Simulation summary

AgMg(CO3)2 in P-1; GW (G0W0@r²SCAN); theoretical band gap: 2.31 eV
C12H17BrO2 in P-1; r²SCAN+rVV10; mean electron mass: 18.00 m_e
intermetallic La2Rh2Ir5 in R-3m; r²SCAN; volume: 18.1 Å³/atom
lanthanum iron antimonide LaFeSb2 in Pmma; r²SCAN; sizes of spin moments (with spin-orbit coupling, Fe): 3.02 μB
intermetallic Mn3Co in I4/mmm; r²SCAN; site moments (Co): 1.60 μB
barium aluminum telluride Ba3Al2Te6 in C2/c; r²SCAN+rVV10; nearest neighbours (Al–Te): 2.58 Å; nearest neighbours (Ba–Te): 3.46 Å
intermetallic TiRuPtZn in F-43m; r²SCAN; unscreened plasma energy of free electrons: 1.99 eV; lowest plasmon: 14.72 eV; sunlight absorbed by an opaque piece: 44 %; daylight through a 10 nm film: 20 %; mean interband ε2 from 800 to 2500 nm: 38
BaAg2GeSeS3 in Cm; r²SCAN+rVV10; gap slope with pressure: -12.5 meV/GPa; theoretical gap slope with log volume: 0.60 eV; theoretical least direct gap slope with log volume: 3.11 eV; hydrostatic bulk modulus: 48.3 GPa
intermetallic SrZnAl3 in I-4m2; r²SCAN; interband ε2 (0.5 eV): 29; interband ε2 (0.75 eV): 40; interband ε2 (1 eV): 24; interband ε2 (1.25 eV): 19; interband ε2 (1.5 eV): 19; interband ε2 (2 eV): 29
Zn2Si2AsP3 in C2; HSE; theoretical band gap: 1.90 eV
silver beryllium tin selenide Ag2BeSnSe4 in I-4; r²SCAN+rVV10 shifted to the HSE06 gap; refractive index at long wavelengths: 2.79; electronic permittivity: 7.76; refractive index at 589 nm: 3.25; birefringence at long wavelengths: 0.017; birefringence at 589 nm: 0.055; onset of direct absorption at 1 per μm: 1.56 eV
intermetallic Li3Hg2Tl in P4/mmm; r²SCAN; reflectance (450 nm): 80 %; reflectance (550 nm): 73 %; reflectance (633 nm): 80 %; reflectance (650 nm): 81 %
CaAg2 in P6/mmm; r²SCAN; mean Bader charge (Ca): 1.40 e; mean Bader charge (Ag): -0.70 e
Ca2In3Sn in Pmm2; r²SCAN; plasma frequency: 5.39 eV; rms Fermi velocity: 8.08 ×10⁵ m/s; resistivity times mean free path: 14.6 ×10⁻¹⁶ Ω m²; lowest plasma frequency: 5.00 eV; highest plasma frequency: 5.94 eV; resistivity times mean free path along best axis: 12.9 ×10⁻¹⁶ Ω m²
intermetallic Zr6RhAl2 in P-62m; r²SCAN; reflectance (450 nm): 55 %; reflectance (550 nm): 53 %; reflectance (633 nm): 54 %; reflectance (650 nm): 54 %
YRh2In in P4/mmm; r²SCAN; mean Bader charge (Y): 1.61 e; mean Bader charge (Rh): -1.08 e; mean Bader charge (In): 0.54 e
Li(H2S)(SH) in C2/m; r²SCAN+rVV10; theoretical least direct gap: 4.43 eV
Cs2AcBiS4 in P2/m; r²SCAN+rVV10 shifted to the HSE06 gap; theoretical onset above band gap: 0.48 eV; onset of direct absorption at 10 per μm: 3.41 eV; direct absorption at 589 nm: 0.00 per μm; efficiency of an ideal solar cell 0.5 μm thick by direct absorption: 4.1 %
sodium copper gold phosphide Na4CuAuP2 in C2/m; r²SCAN; electron density of states mass: 0.40 m_e; effective density of conduction states at 300 K: 6.3e+18 per cm³; distance to the next conduction band: 0.22 eV; hole mass: 0.42 m_e; hole density of states mass: 2.4 m_e; effective density of valence states at 300 K: 9.2e+19 per cm³
intermetallic WFePt6 in C2/m; r²SCAN + SOC; magnetic anisotropy constant: 2.02 MJ/m³; magnetic anisotropy energy: 1.5 meV per magnetic atom; magnetic anisotropy field: 12 T; magnetic hardness parameter: 3.88; bound on the energy product: 34 kJ/m³; spin magnetisation: 0.41 T
KB3SeO7 in P21/c; r²SCAN shifted to the HSE06 gap; onset of direct absorption at 1 per μm: 6.16 eV; theoretical onset above band gap: 0.13 eV; onset of direct absorption at 10 per μm: 6.25 eV; direct absorption at 589 nm: 0.00 per μm; efficiency of an ideal solar cell 0.5 μm thick by direct absorption: 0.0 %
intermetallic Tb5Au2Bi in I4/mcm; r²SCAN; interband ε2 (3 eV): 9.1; interband ε2 (5 eV): 7.7
cubic ReO3; r²SCAN; reflectance (450 nm): 9 %; reflectance (550 nm): 58 %; reflectance (633 nm): 88 %; reflectance (650 nm): 89 %
copper chromium zirconium sulfide CuCrZrS4 in Imma; r²SCAN; mean spins with what they induce (Cr): 3 μB